Computed values

We ran DFT (r2SCAN) on HfVW (Imma) and found that its ρλ product along the least favorable axis is 11.5 ×10⁻¹⁶ Ω m². When NiPt<sub>6</sub>Al<sub>2</sub> (Fmmm) is calculated with DFT (r2SCAN), the ρλ product along the least favorable axis is 25.6 ×10⁻¹⁶ Ω m². We ran DFT (r2SCAN) on Mg<sub>14</sub>SnSb (P-6m2) and found that its ρλ product along the least favorable axis is 17.4 ×10⁻¹⁶ Ω m². When Mg<sub>6</sub>In<sub>2</sub>Al (C2/c) is calculated with DFT (r2SCAN), the ρλ product along the least favorable axis is 13.2 ×10⁻¹⁶ Ω m². When In<sub>13</sub>Bi<sub>3</sub> (Amm2) is calculated with DFT (r2SCAN), the ρλ product along the least favorable axis is 21.0 ×10⁻¹⁶ Ω m². We ran DFT (r2SCAN) on YScPtAu (P4mm) and found that its ρλ product along the least favorable axis is 10.2 ×10⁻¹⁶ Ω m². When Sr<sub>2</sub>Y<sub>3</sub>Te<sub>6</sub> (C2/m) is calculated with r2SCAN+rVV10, the ρλ product along the least favorable axis is 51.3 ×10⁻¹⁶ Ω m². We ran DFT (r2SCAN) on Cs<sub>2</sub>PaW<sub>3</sub>O<sub>12</sub> (R-3m) and found that its ρλ product along the least favorable axis is 44.2 ×10⁻¹⁶ Ω m². When Fe2CuZn (Cmm2) is calculated with DFT (r2SCAN), the ρλ product along the least favorable axis is 46.7 ×10⁻¹⁶ Ω m². We ran DFT (r2SCAN) on Sc2Sn5 (Pmmn) and found that its ρλ product along the least favorable axis is 41.1 ×10⁻¹⁶ Ω m². When CuSn<sub>2</sub>Sb<sub>3</sub> (Cc) is calculated with r2SCAN+rVV10, the ρλ product along the least favorable axis is 389 ×10⁻¹⁶ Ω m². When Ba3Al2Ge4 (C2/m) is calculated with DFT (r2SCAN), the ρλ product along the least favorable axis is 58.5 ×10⁻¹⁶ Ω m².